| formula | case | method | remark | result |
|---|---|---|---|---|
| tBuNHNH2 adsorbed on α-cristobalite SiO2(101) with 4.9 single silanols per nm² | coverage 0.61 per nm², intact | r2SCAN+rVV10 | - | O-H(surf)···N hydrogen bond length (shortest, H···N) 1.71 Å |
| PhSH adsorbed on TiN(111), with a full layer of O in the places of the next N, and H on one O in three | coverage 1.08 per nm², intact | r2SCAN+rVV10 | an idealized termination | O-H(surf)···S hydrogen bond length (shortest, H···S) 2.30 Å; largest change in d(S–C) from the free to the adsorbed molecule 0.013 Å |
| HF on the 2×1 reconstructed Ge(100) surface terminated by one Cl per dimer atom | coverage 0.78 per nm², intact | r2SCAN+rVV10 | - | shortest hydrogen bond donated by the adsorbate's F-H group, H···Cl distance 2.15 Å; largest change in d(F–H) from the free to the adsorbed molecule 0.021 Å |
| benzotriazole adsorbed on 4H-SiC(0001), with one OH on each top Si atom | coverage 1.02 per nm², intact | r2SCAN+rVV10 | an idealized termination | O-H(surf)···N hydrogen bond length (shortest, H···N) 1.90 Å; largest change in d(N–H) from the free to the adsorbed molecule 0.014 Å; largest-magnitude change in N-N bond length on adsorption (signed) -0.010 Å |
| 1,2,4-triazole adsorbed on amorphous Si3N4 with 4.3 NH2 and 4.3 NH per nm² | coverage 0.86 per nm², intact | r2SCAN+rVV10 | one small patch, and a learned potential made the glass; the surface is metastable, as it has a lower form | minimum H···N distance of the N–H···N hydrogen bonds donated by the adsorbate 1.88 Å; largest change in d(N–H) from the free to the adsorbed molecule 0.033 Å; largest change in d(C–N) from the free to the adsorbed molecule -0.012 Å; largest change in d(C–H) from the free to the adsorbed molecule -0.003 Å |
| H2O on the 2×1 reconstructed Si(100) surface terminated by one F per dimer atom | coverage 0.85 per nm², intact | r2SCAN+rVV10 | - | shortest hydrogen bond donated by the adsorbate's O-H group, H···F distance 2.10 Å; largest change in d(O–H) from the free to the adsorbed molecule 0.005 Å |
| HCHO on hydroxylated α-Al2O3(0001) with 15.3 bridging OH per nm² | coverage 0.73 per nm², intact | r2SCAN+rVV10 | - | d_min(H···O) for O-H···O hydrogen bonds donated by the surface 1.95 Å; largest change in d(C–O) from the free to the adsorbed molecule 0.018 Å; largest change in d(C–H) from the free to the adsorbed molecule -0.007 Å |
| HF on the wurtzite ZnO(10-10) facet, hydroxylated with 3.0 terminal and 3.0 bridging OH per nm² and carrying 3.0 H2O per nm² | coverage 0.75 per nm², intact | r2SCAN+rVV10 | at best metastable, as a reacted form is lower in r2SCAN+rVV10 | shortest hydrogen bond donated by the adsorbate's F-H group, H···O distance 1.30 Å; largest change in d(F–H) from the free to the adsorbed molecule 0.139 Å |